Within DFT-r2SCAN, AgCd2GaO4 in I-42m is found to have a percentage change in lattice constant a for a volume change of 1% of -0.09 and a relative change in cell parameter c (%) for a relative volume change of 1% of 1.17.

Fe3GaGe2 in P6/mmm was studied in DFT-r2SCAN, where its percentage change in lattice constant a for a volume change of 1% equals 0.32 and its relative change in cell parameter c (%) for a relative volume change of 1% equals 0.37.